Formula & Symmetry & Case & Theory & Remark & Result \\
\hline
Hf2Nb2CN2 & Imm2 & (100) surface, 6.6 Å film & HSE03 & doubtful: it includes the strain energy of another functional's geometry & surface energy 1.7 J/m² \\
tetragonal InAg₂BaSe₄ & I4̄2m & neutral barium-site vacancy (V_{Ba}), supercell of 32 atoms & DFT (PBEsol) & doubtful: the average over energy may be far from the value at the Fermi level itself, and can even change the other way & density of states within about 0.4 eV of the Fermi level 0.360 states/eV per atom \\
tetragonal Cd₄S₂TeSe & I4̄ & - & vdW-DF3-opt2 & - & volume 29 Å³ per atom \\
tetragonal ZrCu₂F₈ (1 0 1) & I422 & 4.7 Å slab & DFT (PBEsol) & - & ionization energy 7.1 eV \\
rhombohedral GaAuS₂ & R3̄m & nitrogen substitutional on sulfur (N_{S}), 1 of 14 replaced & r2SCAN meta-GGA & - & lattice constant a 3.563 Å; lattice constant c 21.32 Å; mean distance from the doped site to its 4 nearest neighbours 2.008 Å; change in volume per atom -3.115 % \\
tetragonal ZnSiSb₂ (1 1 0) & I4̄2d & 6.4 Å slab & r2SCAN+D4 & - & surface energy 0.7 J/m² \\
tetragonal Cu₂LuO₄ & I4₁/a & neutral lutetium-site vacancy (V_{Lu}), supercell of 28 atoms & DFT (PBEsol) & - & density of states within about 0.4 eV of the Fermi level 0.338 states/eV per atom; net spin moment of the cell 0.000 μB; largest spin moment on one atom 0.000 μB \\
tetragonal SnY₅Se₄ (1 0 0) & I4/m & 9.2 Å slab & DFT (PBEsol) & - & surface energy 0.8 J/m² \\
triclinic Sn₃TiS₅Se₃ & P1 & neutral tin-site vacancy (V_{Sn}) (site 1 of 3), supercell of 24 atoms & optB86b-vdW & doubtful: the average over energy may be far from the value at the Fermi level itself, and can even change the other way & density of states within about 0.4 eV of the Fermi level 0.327 states/eV per atom \\
TaCo8 & I4/mmm & - & DFT (PBEsol) & - & volume 11 Å³ per atom \\
monoclinic Ni₄Mn₄Pd₄CoFe₃ & P2/m & - & PET-OMat-S (machine-learned potential) & - & transverse speed of sound in a polycrystal 2.425 km/s; elastic Debye temperature 343.9 K \\
monoclinic VZn₂O₄ & C2/m & - & optB88-vdW & - & calculated band gap 0.0 eV \\
tetragonal Pd₂ZrMg (1 1 0) & P4/mmm & 4.5 Å slab & HSE06 hybrid DFT & - & density of states within about 0.2 eV of the Fermi level 0.426 states/eV per atom \\
HfTi5Rh8In2 & P2/m & - & r2SCAN meta-GGA & doubtful: the cell and its end members may not have kept one structure & energy of mixing from Hf3Rh4In and Ti3Rh4In in the R-3m structure 12.69 meV/atom \\
tetragonal Pd₄RhY₅ (1 0 1) & P4/mmm & 10.1 Å slab & DFT (PBEsol) & - & density of states within about 0.2 eV of the Fermi level 0.568 states/eV per atom \\
tetragonal CoIrTa₄ & P4/mcc & neutral cobalt-site vacancy (V_{Co}), supercell of 24 atoms & N12 & - & density of states within about 0.4 eV of the Fermi level 0.960 states/eV per atom \\
La2Pd2Sn & - & (100) film, about 12 Å thick (on the ordered crystal's own axes) & rev-vdW-DF2 & - & work function 2.8 eV \\
hexagonal MoN & P6₃/mmc & zinc substitutional on molybdenum (Zn_{Mo}) (site 1 of 2), 1 of 16 replaced & DFT (PBEsol) & - & density of states within about 0.4 eV of the Fermi level 0.368 states/eV per atom \\
HfRu2Si2 & I4/mmm & - & r2SCAN meta-GGA & - & volume 15 Å³ per atom \\
Ba3Ag2Zn4 & C2/m & - & DFT (PBEsol) & - & density of states within about 0.2 eV of the Fermi level 0.615 states/eV per atom \\
rhombohedral AlRu₄Ta₃ (112̄0) & R3̄m & 10.9 Å slab & TM & doubtful: it includes the strain energy of another functional's geometry & surface energy 2.7 J/m² \\
monoclinic BiTl₂AsTe₄ & P2/m & neutral thallium-site vacancy (V_{Tl}) (site 2 of 2), 32-atom cell, μ_i = μ_i(pure element) & r2SCAN+rVV10 & doubtful: the cell's symmetry or starting geometry may have kept it from a lower structure & formation energy 1.0 eV \\
triclinic Zr₄Hf₄Sc₃ & P1̄ & neutral scandium-site vacancy (V_{Sc}) (next to 5 Hf, 2 Sc and 5 Zr), supercell of 44 atoms & r2SCAN meta-GGA & - & density of states within about 0.4 eV of the Fermi level 1.277 states/eV per atom \\
monoclinic Fe₂Y₃Ge₇ & P2/m & - & DFT (PBEsol) & - & density of states within about 0.4 eV of the Fermi level 0.569 states/eV per atom \\
trigonal NiCo₂VSi₅ (112̄0) & P3m1 & 5.6 Å slab & DFT (PBEsol) & doubtful: the cells may differ in a second way, such as a distortion that only some of them made, so their differences needn't come from the stated change & density of states within about 0.2 eV of the Fermi level 0.676 states/eV per atom \\
BaSr2FeO5 & - & (010) film, about 12 Å thick (on the ordered crystal's own axes), with S for the outermost O & HSE06 hybrid DFT & doubtful & electron affinity 3.7 eV \\
Sc2GeSe & P4/mmm & - & r2SCAN meta-GGA & - & elastic constant C33 205.3 GPa; elastic constant C44 42.96 GPa; Poisson's ratio (Hill average) 0.255; longitudinal speed of sound in a polycrystal 5.599 km/s; transverse speed of sound in a polycrystal 3.211 km/s; elastic Debye temperature 386.7 K \\
rhombohedral GaCuSi₂O₆ & R3 & - & r2SCAN meta-GGA & - & density 5.324 g/cm³; mean distance to the nearest neighbour 1.807 Å; lattice constant a 4.753 Å; lattice constant c 13.65 Å; mean distance from Si to its 6 nearest neighbours 1.795 Å \\
Zr6CO2 & - & (10-10) film, about 15 Å thick (on the ordered crystal's own axes) & r2SCAN meta-GGA & - & work function 3.1 eV \\
Sr2Cu & I4/mcm & Ni substituting for Cu, 1 in 8 & r2SCAN meta-GGA & - & density of states within about 0.4 eV of the Fermi level 0.756 states/eV per atom \\
monoclinic Sr₄GeTeI₂ & P2/m & phosphorus substitutional on germanium (P_{Ge}), 1 of 4 replaced & OFR2 & - & calculated widest gap near the Fermi level 0.372 eV; calculated gap between filled and empty levels 0.000 eV \\
monoclinic Mo₂W₂NbS₁₀ & Cm & - & r2SCAN+D3(BJ) & - & density of states within about 0.4 eV of the Fermi level 0.228 states/eV per atom \\